Computed values

LiNbO3-type magnesium titanate, Br_{O}, 1 of 24 replaced
functional: PBEsol+DMFT
largest long-lived d-shell local moment in the paramagnetic state: 0.909 μB
largest instantaneous d-shell moment m_inst: 1.403 μB

MnFe2Co3 (space group Cmmm), (010) surface, 4.0 Å film
functional: PBEsol+DMFT
largest long-lived d-shell local moment in the paramagnetic state: 3.660 μB
largest instantaneous d-shell moment m_inst: 3.795 μB

FeRuCo8Cu6 (space group Fmmm)
functional: PBEsol+DMFT
largest long-lived d-shell local moment in the paramagnetic state: 2.397 μB
largest instantaneous d-shell moment m_inst: 2.666 μB

tetragonal Ni5PtSe8 (space group I-4m2), V_{Ni}[0] (4-fold site), periodic cell with 28 atoms
functional: PBEsol+DMFT
largest long-lived d-shell local moment in the paramagnetic state: 0.119 μB
largest instantaneous d-shell moment m_inst: 1.089 μB

cubic NbO (niobium monoxide) (space group Pm-3m)
functional: PBEsol+DMFT
largest long-lived d-shell local moment in the paramagnetic state: 0.134 μB
largest instantaneous d-shell moment m_inst: 1.581 μB

cubic MnNi7 (space group Fm-3m), Fe_{Mn}, 1 of 4 replaced
functional: PBEsol+DMFT
largest long-lived d-shell local moment in the paramagnetic state: 3.567 μB
largest instantaneous d-shell moment m_inst: 3.719 μB

CuAu-type IrNb, Sc_{Nb}, 1 of 16 replaced
functional: PBEsol+DMFT
largest long-lived d-shell local moment in the paramagnetic state: 0.128 μB
largest instantaneous d-shell moment m_inst: 1.720 μB

monoclinic GeMnNa2O4 (space group Pc)
functional: PBEsol+DMFT
largest long-lived d-shell local moment in the paramagnetic state: 4.827 μB
largest instantaneous d-shell moment m_inst: 4.845 μB

Pb2TaRuO6 (space group R-3)
functional: PBEsol+DMFT
largest long-lived d-shell local moment in the paramagnetic state: 0.872 μB
largest instantaneous d-shell moment m_inst: 1.371 μB

WVS3Se (space group P3m1)
functional: PBEsol+DMFT
largest long-lived d-shell local moment in the paramagnetic state: 0.518 μB
largest instantaneous d-shell moment m_inst: 1.849 μB

monoclinic As4CoFe (space group P2/m), V_{Co}[0], periodic cell with 24 atoms
functional: PBEsol+DMFT
largest long-lived d-shell local moment in the paramagnetic state: 0.509 μB
largest instantaneous d-shell moment m_inst: 1.687 μB

monoclinic Rh8V3W (space group C2/m)
functional: PBEsol+DMFT
largest long-lived d-shell local moment in the paramagnetic state: 0.323 μB
largest instantaneous d-shell moment m_inst: 1.855 μB
quasiparticle mass renormalization: 1.228